r2SCAN+rVV10 gives Ba<sub>3</sub>AlO<sub>5</sub> (101) (I4/mcm) a surface energy of 0.8 J/m².